Calculated properties

TaTiSi2 (tantalum titanium silicide) in Cmmm, no. 65 was studied in DFT-PBEsol, where its lowest optical phonon at the zone centre (negative if imaginary) equals 30.83 cm⁻¹. Sc5In2N7 in Immm (Immm order with 48% unlike pairs) was studied in DFT-PBEsol, where its computed smallest direct gap equals 0.847 eV.